Compound  Case  Functional  Remark  e²qQ/h for ⁶⁹Ga [MHz]  Voronoi atomic spin population ρ [electrons]
wurtzite gallium nitride  pair made of a Ga vacancy defect and Mn replacing Ga (v_Ga–Mn_Ga), charge -3, spin 2, about Cs symmetry, nucleus: Ga with 4 N at 1.93 to 1.96 Å, 3.27 Å from the atom with the most spin, mean of 2 alike  PBEsol on HSE06 geometries  may be spin-contaminated  -6.98  0.009
monoclinic gallium oxide  pair made of Li replacing Ga and Be replacing Ga (Li_Ga–Be_Ga), charge 0, spin 1/2, on the Ga site with 4 O at a mean 1.84 Å and the Ga site with 4 O at a mean 1.84 Å, about C1 symmetry, nucleus: Ga with 6 O at 1.94 to 2.08 Å, 1.96 Å from the atom with the most spin  DD-PBE0 on HSE06 geometries  -  11.1  -0.005